Computed values

With rigid-ion Morse (force field), we obtain for Sn₂SiGeO₈ (space group Pmmm, orthorhombic) a polycrystalline transverse sound velocity of 4.490 km/s and a Debye temperature (elastic) of 681.5 K.
Calculations on Ge with Tersoff (force field) yield a polycrystalline transverse sound velocity of 3.300 km/s and a Debye temperature (elastic) of 383.3 K. When it is measured, the transverse speed of sound is 3.1 km/s (293 K) and the Debye temperature is 366 K (cubic, 300 K).
With PBEsol, we obtain for Al₄PAs₂Sb (space group P3m1, trigonal) a polycrystalline transverse sound velocity of 3.161 km/s and a Debye temperature (elastic) of 365.1 K.
With PBE, we obtain for Tl₂TiF₆ (space group P3̄m1, trigonal) (remark: doubtful) a polycrystalline transverse sound velocity of 0.909 km/s and a Debye temperature (elastic) of 118.0 K.
Calculations on InGaAlP3 (space group P3m1) with PBEsol yield a polycrystalline transverse sound velocity of 3.295 km/s and a Debye temperature (elastic) of 390.2 K.
With PBEsol, we obtain for InAl₂As₃ (space group P3m1, trigonal) a polycrystalline transverse sound velocity of 2.785 km/s and a Debye temperature (elastic) of 317.6 K.
With PET-MAD-S 1.6 (machine-learned potential), we obtain for AlN a polycrystalline transverse sound velocity of 6.219 km/s and a Debye temperature (elastic) of 939.5 K. When it is measured, the transverse speed of sound is 6333 m/s (wurtzite) and the Debye temperature is 988 K (300 K).
With LDA, we obtain for HfS₂ (space group I4̄2d, tetragonal) a polycrystalline transverse sound velocity of 1.272 km/s and a Debye temperature (elastic) of 144.3 K.
Calculations on marcasite-type OsP₂ with r2SCAN yield a polycrystalline transverse sound velocity of 4.273 km/s and a Debye temperature (elastic) of 571.9 K.
With PBE, we obtain for Al₃P₂As (space group P3m1, trigonal) a polycrystalline transverse sound velocity of 4.007 km/s and a Debye temperature (elastic) of 475.2 K.
Calculations on Ga₃P₂As (space group Imm2, orthorhombic) with PBEsol yield a polycrystalline transverse sound velocity of 3.294 km/s and a Debye temperature (elastic) of 394.8 K.
With LDA, we obtain for ordered Si₀.₅Ge₀.₅ (space group Pm, monoclinic) a polycrystalline transverse sound velocity of 3.848 km/s and a Debye temperature (elastic) of 462.3 K.
Calculations on ZrVSi₂ (space group Pmmm, orthorhombic) with PBE yield a polycrystalline transverse sound velocity of 3.131 km/s and a Debye temperature (elastic) of 418.4 K.
With PBEsol, we obtain for B2 RuSi a polycrystalline transverse sound velocity of 3.723 km/s and a Debye temperature (elastic) of 536.7 K.
Calculations on MnTe (space group P63/mmc) with r2SCAN yield a polycrystalline transverse sound velocity of 2.008 km/s and a Debye temperature (elastic) of 229.8 K. As measured, MnTe (hexagonal, P63/mmc) has a transverse speed of sound of 1.83 km/s (81 K, in 40 kOe magnetic field) and a Debye temperature of 160 K.
Calculations on Ga₃ScO₆ (space group R32, rhombohedral) with GFN1-xTB (tight binding) yield a polycrystalline transverse sound velocity of 2.531 km/s and a Debye temperature (elastic) of 392.7 K.